According to r2SCAN, Ra2AgF6 in Cmce has a ⟨q_Bader⟩(Ag) of 1.20 e, a ⟨q_Bader⟩(Ra) of 1.77 e and a ⟨q_Bader⟩(F) of -0.79 e.
According to r2SCAN+U, Ba3Ti2VO9 in C2/m has a ⟨q_Bader⟩(Ba) of 1.58 e, a ⟨q_Bader⟩(Ti) of 2.35 e, a ⟨q_Bader⟩(V) of 2.20 e and a ⟨q_Bader⟩(O) of -1.29 e.
At the r2SCAN level, Ti4GeSbN2 in P-6m2 shows a ⟨q_Bader⟩(Ti) of 1.48 e, a ⟨q_Bader⟩(Ge) of -1.09 e, a ⟨q_Bader⟩(Sb) of -0.96 e and a ⟨q_Bader⟩(N) of -1.93 e.
According to r2SCAN+rVV10, C14H14N4O2 in P-1 has a ⟨q_Bader⟩(C) of 0.40 e, a ⟨q_Bader⟩(H) of 0.08 e, a ⟨q_Bader⟩(O) of -1.23 e and a ⟨q_Bader⟩(N) of -1.04 e.